{"formula": "AlB2N3", "sg": "I-4m2, #119", "xc": "MACE-MPA-0 (machine-learned potential)", "average volume per atom [Å3/atom]": 7}